Computed values

a free-standing (001) film of 6 cation layers cut from polar orthorhombic (Pca21) ZrO2, polar axis c, 1×2 cell, with 2 × (OH⁻ added on the positive face and H⁺ added on the negative face), doped with 2 Gd for Zr and 1 O vacancy per 53 Å² cell, dopants in the outermost cation layer at the polarization's positive face by LDA on r2SCAN+rVV10 geometries (remark: the same calculation in r2SCAN+rVV10 missed its lab check; includes a lasting rearrangement of the host; the doped film is only metastable with the dopants in the middle; includes a rearrangement of a face with the dopants in the middle) → E_seg vs. mid-film position (negative = favourable) -0.152 eV per Gd